Calculated properties

DFT-r2SCAN predicts that orthorhombic La1 O7 Pr1 Zr2 (Imma, #74) has an effective mass of electrons along the crystallographic a axis of 0.95 m_0, an electron effective mass along the c axis of 1.0 m_0 and an electron m* (∥ b) of 1.1 m_0.
r2SCAN+rVV10 predicts that C24H24FeN6O2S2 (P-1) has an effective mass of electrons at an angle of 3° to the crystallographic c axis of 1.7 m_0, an effective mass m_n* for electrons 3° away from the a axis of 5.5 m_0 and an effective mass of electrons (2° from the normal to the a–c plane) of 36 m_0.
r2SCAN+rVV10 gives orthorhombic Ba1 H2 I1 (Fmmm, #69) an effective mass of electrons along the crystallographic a axis of 0.43 m_0, an electron m* (∥ b) of 0.43 m_0 and an electron effective mass along the c axis of 8.4 m_0.
DFT-r2SCAN gives orthorhombic Cr1 Se6 Tb3 (Pnnm, #58) an electron effective mass along the c axis of 0.28 m_0, an effective mass of electrons along the crystallographic a axis of 0.55 m_0 and an electron m* (∥ b) of 0.56 m_0.
r2SCAN+rVV10 predicts that triclinic C₁₈H₈F₁₆I₂N₄ (P1̄, #2) has an effective mass m_n* for electrons 22° away from the a axis of 4.0 m_0 and an effective mass m_n* for electrons 8° away from [11̄0] of 11 m_0.
DFT-r2SCAN gives monoclinic Cl1 Cr1 La1 O4 (C2/m, #12) an electron mass 7° off the ab-plane normal of 2.7 m_0, an effective mass m_n* for electrons 7° away from the a axis of 3.5 m_0 and an electron m* (∥ b) of 5.8 m_0.
r2SCAN+rVV10 gives Fr2PuO3 (Cmc21) an electron effective mass along the c axis of 31 m_0.
r2SCAN+rVV10 predicts that Ag2AuInBr6 (R3) has a conduction-band effective mass parallel to the ab plane of 0.26 m_0 and an electron effective mass along the c axis of 0.36 m_0.
r2SCAN+rVV10 gives GdInI (P-3m1) a conduction-band effective mass parallel to the ab plane of 0.50 m_0.
r2SCAN+rVV10 predicts that rhombohedral Bi3 Cs3 S8 Sn1 (R3̄m, #166) has a conduction-band effective mass parallel to the ab plane of 0.47 m_0 and an electron effective mass along the c axis of 0.68 m_0.
r2SCAN+U+rVV10 gives tetragonal Cl6 Cs2 V1 (I4/mmm, #139) a conduction-band effective mass parallel to the ab plane of 2.5 m_0 and an electron effective mass along the c axis of 6.7 m_0.
DFT-r2SCAN predicts that KNpO3 (Pnma) has an electron m* (∥ b) of 2.2 m_0, an effective mass of electrons along the crystallographic a axis of 3.4 m_0 and an electron effective mass along the c axis of 3.7 m_0.